Simulation summary

At the r2SCAN meta-GGA level, cubic Co4 Nb3 Si4 Ta1 (P-43m, No. 215) shows a ΔE_f of -0.6 eV/atom.